Calculated properties

Calculations on BaAgSn (P-6m2) with PBEsol (remark: without LO-TO splitting) yield a highest zone-center phonon frequency of 133 cm⁻¹. With r²SCAN+rVV10, we obtain for delafossite palladium cobaltate (R-3m, No. 166) a density of states within about 0.2 eV of the Fermi level of 0.118 states/eV per atom. Calculations on Cs2CdH4 (I4/mmm, No. 139) with PET-MAD-S 1.6+D3(BJ) (machine-learned potential) yield a bulk modulus of 20 GPa. Calculations on Lu2MoO6 (I-42m, No. 121) with TASK yield a computed band gap of 4.16 eV. Calculations on Mg3Zn3S4Se2 (P3m1) with PBEsol yield a bulk modulus of 62 GPa. Calculations on Ni3Ga2Al (P-3m1) with r²SCAN yield a density of states within about 0.2 eV of the Fermi level of 0.418 states/eV per atom, a Drude plasma energy (mean over directions) of 7.214 eV, a Drude plasma energy (in the basal plane) of 7.256 eV, a Drude plasma energy (along c) of 7.129 eV, a resistivity times mean free path, ρλ (mean over directions) of 7.337 10⁻¹⁶ Ω m² and a resistivity times mean free path, ρλ (in the basal plane) of 7.248 10⁻¹⁶ Ω m². With PBEsol, we obtain for B2 NiMn (Pm-3m, No. 221) a density of states within about 0.2 eV of the Fermi level of 0.790 states/eV per atom, a mean Fermi velocity of 3.231 10⁵ m/s, a spin polarisation near the Fermi level of -64.66 % and a largest spin moment on one atom of 3.422 μB. With DSH, we obtain for InGa3P2As2 (Cm, No. 8) a computed smallest direct gap of 1.823 eV.